Simulation summary

compound & space group & functional & result \\
\hline
Bi$_2$S$_6$O$_{21}$ & P$\bar{1}$ & DFT (r2SCAN) & E$_f$ -1.4 eV per atom \\
N$_2$H$_6$AsF$_5$ & Pnn2 & diffusion Monte Carlo on cohesion (with LDA's fixed nodes, against r2SCAN) & diffusion Monte Carlo correction to the cohesive energy 0.01 eV per atom \\